First-principles data

GGA-PBE predicts that TiGeSi2N4O2 in P1 (remark: doubtful) has a direction-averaged hole mass mh (harmonic mean) of 1.798 m_e.
GGA-PBEsol predicts that AsP₂N₅ in Cm, no. 8 has a direction-averaged hole mass mh (harmonic mean) of 1.127 m_e, an arithmetic mean of the Voigt and Reuss shear moduli of 91.19 GPa, a Hill-averaged Young's modulus of 214.3 GPa, a highest Γ-point phonon frequency of the simulation cell of 1118 cm⁻¹, a formation energy referenced to the Imm2 phases of P₃N₅ and As₃N₅ of 4.917 meV per atom and a Voigt-Reuss-Hill Poisson ratio ν_VRH of 0.175.